Simulation summary

Ti2Ta5Mo2Hg2B16 (R-3m, #166), (0001) surface plane by the study of adsorption in HSE06 (starting from r²SCAN's structures) -> DFT-HSE06 adsorption energy of atomic oxygen 2.54 eV
Ba3SrTe2Se2 (R-3m), (01-18) surface by the study of adsorption in HSE06 (starting from r²SCAN+rVV10's structures) -> DFT-HSE06 adsorption energy of atomic oxygen 1.66 eV, DFT-HSE06 adsorption energy of atomic sulfur 0.33 eV, HSE06 adsorption energy of O relative to that of S 1.33 eV